formula & space group & case & theory & remark & mean electron mass [m_e] \\
\hline
indium gallium sulfide (InGaS$_{3}$) & Cmc2$_{1}$ & +1% [001] uniaxial strain, lateral dimensions fixed & r2SCAN+D3(BJ) & - & 0.24 \\
C$_{20}$H$_{16}$Br$_{2}$ & P$\bar{1}$ & +1.6% (001) biaxial strain & vdW-DF3-opt2 & doubtful & 1.92 \\
C$_{4}$HN$_{5}$ & P2$_{1}$/c & +2.4% (010) biaxial strain, out-of-plane dimension fixed & r2SCAN+rVV10 & - & 2.90 \\
VSc$_{2}$PO$_{8}$ & I$\bar{4}$m2 & pressure: 3 GPa & DFT-PBEsol & - & 1.52 \\